Simulation summary

compound & symmetry & case & method & remark & result \\
\hline
tetragonal perovskite barium titanate & - & aluminum dopant on a barium site & DFT-HSE06 & the perfect host is probably unstable at 0 K & distance between Al and its nearest neighbor O in the +1 charge state 1.81 angstrom; Al displacement from the ideal lattice site, charge state +1 1.42 angstrom; distance between Al and its nearest neighbor O in the 0 charge state 1.81 angstrom; Al displacement from the ideal lattice site, charge state 0 1.42 angstrom \\
amorphous ZrO$_{2}$ film on amorphous Al$_{2}$O$_{3}$ & - & Al atom (bonded to 5 O at 1.79 to 2.04 Å; 1.7 Å from the defect's centre; 2.0 Å into the amorphous Al2O3 from the interface) at an O vacancy (charge +2; 0.3 Å into the amorphous Al2O3 from the interface) in a stack & PBEsol ΔSCF on HSE06 geometries & atoms' shifts narrowly missed their lab check; one small model of the interface; includes a wider rearrangement of the stack; atoms move off their sites; the defect has rebonded away from its first site; the frozen core made Al's shifts 12% off in test molecules; not converged with the cell's size & ΔBE(Al 2p) vs. the interior mean of defect-free amorphous Al$_{2}$O$_{3}$ 0.42 eV; Al 2p initial-state shift with respect to the average binding energy in the interior of the amorphous Al$_{2}$O$_{3}$ without the defect 0.60 eV \\
wurtzite gallium nitride & P6$_{3}$mc & iron in an interstitial position, charge +2, spin 2, about Cs symmetry, nucleus: Ga with 4 N at 1.84 to 2.20 Å and 1 Fe at 2.31 Å, 2.31 Å from the atom with the most spin & PBEsol on HSE06 geometries & the isotropic part lacks core polarization & isotropic hf interaction constant a of ⁶⁹Ga -31.2 MHz; b(⁶⁹Ga) (axial hf term, A∥ = a + 2b) 0.22 MHz \\
decomposition of surface-bound CH$_{3}$C(CH)OH to surface-bound CH$_{3}$C(C)OH and hydrogen adatom on Ir(111) & - & - & harmonic transition-state theory on rev-vdW-DF2 & this method missed its lab check on barriers & log10 of the site-normalized backward rate constant in s⁻¹ at unit coverages, 300 °C 5.8 \\
homogeneous gas reaction in which Pt(CH$_{2}$CHCH$_{2}$)$_{2}$ and Al(CH$_{3}$)$_{3}$ swap ligands to yield Pt(CH$_{2}$CHCH$_{2}$)(CH$_{3}$) and Al(CH$_{2}$CHCH$_{2}$)(CH$_{3}$)$_{2}$ & - & - & PBE0-D3(BJ)//ωB97X-D3(BJ) & not checked against measurements; the saddle lies below the separated products & singlet TS enthalpy relative to isolated reactants (T = 298 K) 13.3 kJ/mol \\
orthorhombic disilicon dinitride oxide & Cmc2$_{1}$ & iron in an interstitial position & r2SCAN with HSE06 band edges & a lower state may be missing; an unsure finite-size correction & zero-phonon energy for electron capture at a centre of charge +2 4.26 eV; lattice reorganization energy λ (e⁻ capture, initial q = +2) 0.97 eV; average phonon energy ⟨ħω⟩ for electron trapping at a defect of charge +2 63 meV; lower bound on the HR factor for electron capture at charge +2 15.3; classical electron capture barrier for charge state +2 2.81 eV; full width at half maximum of the emission band at 300 K for electron capture at charge +2 0.63 eV \\
outward H diffusion at Ru(0001) & - & the most weakly bound atom of an adsorbed layer of 10.5 H atoms/nm² (6 per cell), with the others left on the surface, from its most stable site 2.15 to 4.3 Å deep to that up to 2.15 Å deep & r2SCAN+rVV10 on rescaled rev-vdW-DF2 geometries & not checked against measurements & energy barrier for the entire pathway, neglecting zero-point vibrational energy 0.68 eV \\
diamond cubic silicon & Fd$\bar{3}$m & defect pair of nitrogen in an interstitial position and oxygen in an interstitial position, charge 0, spin 1/2, about Cs symmetry, nucleus: Si with 4 Si at 2.34 to 2.36 Å, 3.78 Å from the atom with the most spin, mean of 2 alike & r2SCAN on HSE06 geometries & this charge is never the stable one; the isotropic part lacks core polarization & A$_{iso}$(²⁹Si) -26.3 MHz; anisotropic part b of the silicon-29 hyperfine interaction (where A∥ = a + 2b) -3.57 MHz \\
amorphous InGaZnO$_{4}$ (a-InGaZnO$_{4}$) & - & In atom (neighbours O at 2.00, 2.06, 2.17, 2.18 and 2.24 Å; nearest metal Zn at 3.09 Å; 4.73 Å from the defect) at an O vacancy holding two H (charge +1; as H2; the missing O was bonded to 2 In and 1 Ga; nearest metals In at 2.1 Å, Ga at 2.3 Å, In at 3.0 Å, Ga at 3.7 Å and Ga at 3.8 Å) & HSE06 on r2SCAN geometries & a learned potential made the glass; it may ionize in a larger cell; this form is never the stable one in HSE06 & l = 0 component of the spin population in the atom's PAW augmentation sphere 0.006 electrons; p contribution to the atom's net spin in its projector augmented-wave (PAW) sphere 0.000 electrons; d contribution to the atomic spin moment inside the PAW sphere 0.000 electrons \\
Ge–H bond cleavage in the germanium cluster model GeH(GeH$_{3}$)F-H by OH⁻ in aqueous solution & - & 3 further explicit waters, etchant at 1 mol/L, an alternative to the lowest path found, associative path & LC-ωPBE-D3(BJ)/SMD//B3LYP-D4 & this method missed its lab check; rough, as a constrained structure stands in for a saddle; ωB97M-V's barriers for Ge and SiGe are far above those from measured etch rates & ΔG‡ at 25 °C (maximum rise in G from the reactants or any prior minimum) 108.9 kJ/mol \\
cubic gallium arsenide & - & fluorine in an interstitial position, charge -1, no free-carrier scattering, 1e20 defects/cm³ & HSE06 (partly with r2SCAN force constants) + T-matrix and Boltzmann transport & the same calculation in r2SCAN missed its lab check on dopants that give free carriers; the defect's scattering is probably a little low & lattice thermal conductivity (LTC) at T = 200 K 35.2 W/(m K); lattice thermal conductivity (LTC) at T = 400 K 20.6 W/(m K); lattice thermal conductivity (LTC) at T = 600 K 14.5 W/(m K) \\
CBr + F⁻ channel of DEA to gaseous CFBr & - & - & ωB97M-V//ωB97X-D3(BJ) & not checked against measurements & thermochemical threshold E$_{th}$(0 K) 1.74 eV \\
reactant complex of the gas-phase oxidative addition Pt(acac)2 + HCl → PtH(acac)2Cl & - & singlet; acac: acetylacetonate & ωB97X-D3(BJ) & - & S$_{rel}$ (298 K, 1 bar, separated reactants as zero) -104.7 J/(mol K); net Hirshfeld charge on the first reactant moiety 0.07 e \\
amorphous Ta$_{2}$O$_{5}$ with 4.7 OH per 100 Å² of surface & - & reaction Ru(tmm)(CO)3 → Ru(tmm)(CO)2* + CO (Ru(tmm)(CO)3 = tricarbonyl(trimethylenemethane)ruthenium) at a full inhibitor layer of butanethiol (bound by BuSH + OH* → C4H9S* + H2O; 3.1 per nm²), 1.27 nm² cell, gas at 10 Pa & transition-state theory on r2SCAN+rVV10 & not checked against measurements; from a constrained structure, not a true saddle; one patch of a glass that a learned potential made; the slab has a lower form; with estimated vibrations & Arrhenius activation energy of the surface reaction starting from the adsorbed state at 250 °C 1.74 eV; log10 of the forward prefactor in s⁻¹ at 250 °C, with the adsorbed state as the initial state 12.8; decadic logarithm of the rate coefficient in s⁻¹ for reaction out of the adsorbed state at 250 °C -3.9; log10 of the backward rate constant (s⁻¹) at 250 °C 12.0; log10 of the probability of reaction per gas-surface collision at 250 °C -15.9 \\
CrB-type AlHf & Cmcm & - & r2SCAN+rVV10//rev-vdW-DF2 & - & ΔH$_{f}$(298 K), harmonic approximation -0.453 eV/atom \\
F⁻ attack on a SiH(GeH$_{3}$)F-GeH$_{3}$ cluster representing SiGe with Si–Ge bond rupture in aqueous medium & - & 3 further explicit waters, etchant at 1 mol/L, associative path & B3LYP-D4/C-PCM & this method missed its lab check; ωB97M-V's barriers for Ge and SiGe are far above those from measured etch rates & free energy difference at 25 °C between the two points that fix the ωB97M-V barrier (upper minus lower) 65.5 kJ/mol \\